First-principles data

When a pair made of Al on the Hf site and S on the O site in monoclinic HfO2 (space group P2_1/c) (charge +3, at a 3-fold site of O, C1 symmetry) is calculated with RPBE at r²SCAN's lattice, the mean distance from S to 2 O neighbours (for the defect's S) is 1.598 Å.